Calculated properties

(110) surface of silicon with every outermost atom terminated by a single hydrogen atom, etch step (*Si)(*SiH)2SiH + HF(g) → (*Si)(*SiH)SiHF + *SiH2 (HF breaking the Si-Si chain bond), 1.25 nm² cell; HSE06-D3(BJ)//r2SCAN+rVV10 (remark: r2SCAN+rVV10 missed its lab check on barriers); activation energy from the adsorbed state 2.08 eV; E(TS) − E(separated reactants) 1.94 eV; E<sub>a</sub>,rev 2.01 eV
methylated amorphous SiO2 (a model of SiOCH), with 2.8 Si-CH3 and 1.4 OH per nm², reaction EtOH → OEt* + H* (by O-H scission, opening one of the surface's Si-O bonds; EtOH = ethanol), 1.45 nm² cell; HSE06-D3(BJ)//r2SCAN+rVV10 (remark: r2SCAN+rVV10 missed its lab check on barriers; one patch of a glass that a learned potential made; the slab may have a lower form); activation barrier from the adsorbed state 0.93 eV; apparent barrier (transition state vs. separated reactants) 0.15 eV
hydroxylated α-Al2O3(0001), with 15.3 bridging OH per nm², reaction O-AlMe(OiPr)* → O-AlMe(OH)* + MeCH=CH2 (alkene elimination; following O-H* + AlMe2(OiPr) → O-AlMe(OiPr)* + CH4; the grafted Al is bonded to one O and one OH of the surface), 1.37 nm² cell; r2SCAN+rVV10 (remark: not checked against measurements); activation energy barrier (E<sub>a</sub>) 2.08 eV; reverse activation energy from the adsorbed products 1.62 eV
bare TiN(100), reaction SiMe3Cl → C3H8ClSi* + H* (by C-H scission, with the H going to the surface's N; SiMe3Cl = chlorotrimethylsilane), 1.16 nm² cell; r2SCAN+rVV10 (remark: this method missed its lab check on barriers; its electronic state is in doubt); activation barrier from the adsorbed state 1.07 eV; apparent barrier (transition state vs. separated reactants) 0.36 eV
AlN(10-10), with one NH2 on each top Al and one H on each top N, reaction N-H* + AlMe3 → N-AlMe2* + CH4 (first ligand exchange), 0.93 nm² cell; HSE06-D3(BJ)//r2SCAN+rVV10 (remark: r2SCAN+rVV10 missed its lab check on barriers; a higher saddle may lie on the way; other bonds change too); activation energy from the adsorbed state 1.15 eV; apparent activation energy (TS relative to the separated reactants) -0.39 eV; reverse activation energy from the adsorbed products 0.84 eV
otherwise clean GaAs(001)-β2(2×4) surface, reaction PH2* → PH* + H* (decomposition of an adsorbed fragment; the group's H moves to a surface As atom that is three or more bonds from its site, and its P atom bonds to a surface Ga atom that is two bonds from its site) at a threefold atom at the trench's edge and the dimer atom that it bears (Ga-PH2 and As-H), 2.55 nm² cell; r2SCAN+rVV10 (remark: this method missed its lab check on barriers); activation energy barrier (E<sub>a</sub>) 0.99 eV; E<sub>a</sub>,rev 0.19 eV
amorphous SiOC (9 at.% C, no H, modeled as Si<sub>42</sub>C<sub>10</sub>O<sub>64</sub>), reaction Si-C + NH3 → Si-NH2 + H-C of one molecule with one Si-C bond, at one 1.89 Å bond picked as typical, with the attacked Si bonded to 2 O and 2 C, and the leaving C to 4 Si at angles of 84°, 103° and 112° to the bond; r2SCAN on r2SCAN+rVV10 geometries (remark: barely checked against measurements; the glass is a bond-switching model; other bonds change too; probably about 0.2 eV too low, to judge by coupled cluster on molecules; includes the molecule's move from another atom, where it may react more easily); energy barrier relative to the most stable pre-reaction complex at the bond 3.04 eV
β-Si<sub>3</sub>N<sub>4</sub>(0001) terminated with 6.0 NH<sub>2</sub> and 6.0 NH groups per nm², reaction N-H* + SiMe3(NMe2) → N-SiMe2(NMe2)* + CH4 (first ligand exchange), 1.50 nm² cell; r2SCAN+rVV10 (remark: this method missed its lab check on barriers); activation energy from the adsorbed state 2.44 eV; apparent activation energy (TS relative to the separated reactants) 1.89 eV; reverse activation energy from the adsorbed products 3.02 eV; ΔE‡_overall, largest rise from any state to a subsequent one, desorption step included 2.44 eV
Si(001)-2×1 surface with a single subsurface P atom beneath the reactive site, otherwise clean, reaction GeH3* → GeH2* + H* (decomposition of an adsorbed fragment; the group's H moves to a surface Si atom that is three or more bonds from its site, and its Ge atom bonds to a surface Si atom that is two bonds from its site) at the two atoms of one dimer (Si-GeH3 and Si-H), 2.36 nm² cell; RPBE//r2SCAN+rVV10 (remark: r2SCAN+rVV10 missed its lab check on barriers; a bare dimer is flat rather than buckled in some state; its electronic state is in doubt); activation energy barrier (E<sub>a</sub>) 0.82 eV; E<sub>a</sub>,rev 1.61 eV
otherwise clean Si0.25Ge0.75(001)-2×1, reaction Cl* + H* → HCl(g) (recombinative desorption) at the two atoms of one dimer (Si-Cl and Si-H), 2.51 nm² cell; r2SCAN+rVV10 (remark: this method missed its lab check on barriers; a lower path may exist; no saddle was found; one random arrangement of the alloy); activation energy barrier (E<sub>a</sub>) 2.88 eV
otherwise H-covered Ge(001)-2×1, reaction C2H4(g) → C2H4* (addition to dangling bonds; one C atom bonds to each site) at the two atoms of one dimer (bare Ge and bare Ge), 2.56 nm² cell; HSE06-D3(BJ)//r2SCAN+rVV10 (remark: r2SCAN+rVV10 missed its lab check on barriers); activation energy from the adsorbed state 0.32 eV; apparent activation energy (TS relative to the separated reactants) -0.37 eV; E<sub>a</sub>,rev 1.23 eV
otherwise H-covered GaN(0001), with one Si atom in the nearest like top site that isn't bonded to the site, reaction CH3* + H* → CH4(g) (recombinative desorption) at two neighbouring top atoms (Ga-CH3 and Ga-H), H on three top atoms in four, 1.05 nm² cell; RPBE//r2SCAN+rVV10 (remark: r2SCAN+rVV10 missed its lab check on barriers); activation energy barrier (E<sub>a</sub>) 2.52 eV; reverse activation energy from the adsorbed products 0.70 eV